{"formula": "ordered GaP0.5Sb0.5", "sg": "R3m", "xc": "PBE", "average volume per atom [Å^3/atom]": 25.3}
{"formula": "cubic diamond (carbon)", "case": "under biaxial strain of +0.5% in the (001) plane", "xc": "GW (G0W0@PBE)", "calculated lowest direct band-gap energy E_dir [eV]": 7.245, "experimental value": "unstrained C (diamond, Fd-3m): smallest direct gap = 7.4 eV (300 K)"}